DFT results

GGA-PBEsol gives Cd3MnS3Se [Amm2] a mean electron mass of 0.08 m_e.